Calculated properties

ErCoSb2 (space group Cmcm) by PBE -> ΔEf -0.4 eV atom⁻¹
calcium aluminum vanadium oxide (Ca₂AlVO₆) (space group Fm3̄m, cubic), P = 6 GPa by r2SCAN (remark: doubtful) -> hole eff. mass (directional harmonic avg.) 1.048 m₀
ordered Zr₀.₂₅Ti₀.₇₅O₂ (space group C222, orthorhombic), uniaxially strained by +1.5% along [010] by PBE -> electron band mass 0.71 m₀
ordered NaCl₀.₈Br₀.₂ (space group R3̄m, rhombohedral), +1.2% (0001) biaxial strain by LDA -> theoretical electronic band gap 4.1 eV
BiAsSeTe₂ (space group R3m, rhombohedral) by PBE+D3(BJ) -> elastic tensor component C44 35.30 GPa
SiSn (space group I-4m2), at 6 GPa by r2SCAN -> N(E) within ~0.2 eV of EF 0.358 states/eV per atom, ⟨vF⟩ 13.21 10⁵ m/s
intermetallic RuIrCuNi (space group P4mm, tetragonal) by SevenNet-l3i5 (machine-learned potential) -> elastic tensor component C44 120.3 GPa, ν (Hill average) 0.348, polycrystalline longitudinal sound velocity 5.134 km/s, transverse wave speed cT in a polycrystalline solid 2.478 km/s, Debye characteristic temperature from elastic data 353.0 K
PbGe₂Se₃ (space group P3̄m1, trigonal), +0.8% (0001) biaxial strain by PBEsol -> energy relative to the unstrained structure 0.818 meV per atom, average in-plane stress (σxx + σyy)/2 (tensile > 0) 0.745 GPa
Mo3Cr3Pb2 (space group R32) by PBEsol -> volume 16 Å3/atom
TlNi3F7 (space group Imma) by PBE+U -> net magnetic moment μ 0.0 μB per atom
yttrium manganese niobium germanide (YMn₃Nb₃Ge₆) (space group P6mm, hexagonal), +1.6% biaxial strain in (0001), no Poisson relaxation by r2SCAN -> net magnetic moment μ 0.6 μB per atom
Y2InGaO6 (space group P-6m2), +1% uniaxial strain along [1-100] by PBEsol -> unit-cell parameter a 3.614 Å, c-axis lattice parameter 11.76 Å, crystallographic density Dx 5.758 g/cm³, mean distance to the closest neighbouring atom 2.059 Å, min. Y–1NN distance 2.275 Å, maximum distance from Y to its first-shell neighbors 2.307 Å
InGa2As3 (space group P3m1) by r2SCAN -> volume 25 Å3/atom
intermetallic Au₃In₂ (space group P3̄m1, trigonal) by LDA -> theoretical electronic band gap 0.0 eV
sulvanite-type copper tantalum selenide, uniaxially strained by -0.5% along [111] by PET-OMat-S (machine-learned potential) -> energy relative to the unstrained structure 0.070 meV per atom, uniaxial stress (tension positive) -0.192 GPa
niobium aluminum nitride (Nb₃AlN₄) (space group Pm3̄m, cubic) by WC -> N(E) within ~0.2 eV of EF 0.533 states/eV per atom